According to r2SCAN+D3(BJ), monoclinic MoReTiS3Se3 [Cm] has a volume of 19 Å³/atom.
According to HSE, monoclinic Ag4Y4SeS3Te4 [Pm] has a volume of 26 Å³/atom.